According to DFT-r2SCAN, Ta2CoAl3 in R-3m (+1% axial strain along [11-20] at fixed cross-section) (remark: without LO-TO splitting) has a maximum zone-center phonon frequency (no LO-TO splitting) of 547 cm⁻¹.
At the DFT-PBEsol level, SrCuGe in P6_3/mmc ((11-20) in-plane biaxial strain of +1.6%, no out-of-plane cell relaxation) (remark: without LO-TO splitting) shows a maximum zone-center phonon frequency (no LO-TO splitting) of 219 cm⁻¹.
At the DFT-HSE06 level, GdAuZn2Ga in I-4m2 (remark: without LO-TO splitting) shows a maximum zone-center phonon frequency (no LO-TO splitting) of 234 cm⁻¹.
According to DFT-PBEsol, NiGaSb in R-3m (remark: without LO-TO splitting) has a maximum zone-center phonon frequency (no LO-TO splitting) of 210 cm⁻¹.
According to DFT-HSE06, NiInSn in I4/mmm (remark: without LO-TO splitting) has a maximum zone-center phonon frequency (no LO-TO splitting) of 190 cm⁻¹.
According to rVV10, GaSeI in P21/m (remark: without LO-TO splitting) has a maximum zone-center phonon frequency (no LO-TO splitting) of 267 cm⁻¹.
According to SevenNet-l3i5 (machine-learned potential), SrAu2Al3 in P6/mmm (remark: without LO-TO splitting) has a maximum zone-center phonon frequency (no LO-TO splitting) of 298 cm⁻¹.
According to DFT-r2SCAN, LuC3O6H3 in R3m (remark: without LO-TO splitting) has a maximum zone-center phonon frequency (no LO-TO splitting) of 3085 cm⁻¹.